Simulation summary

In2Al3N5 in R-3m, -1% uniaxial strain along [11-20] | DFT-PBEsol | lowest optical phonon at the zone centre (negative if imaginary): 88.91 cm⁻¹ | mean lattice thermal conductivity at 300 K: 11.86 W/(m K) | lattice thermal conductivity across the c axis at 300 K: 13.45 W/(m K) | lattice thermal conductivity along the c axis at 300 K: 8.679 W/(m K) | mean lattice thermal conductivity at 300 K with a single isotope of each element: 11.87 W/(m K)
HgInCl in F-43m | SevenNet-l3i5 (machine-learned potential) | lowest optical phonon at the zone centre (negative if imaginary): -38.92 cm⁻¹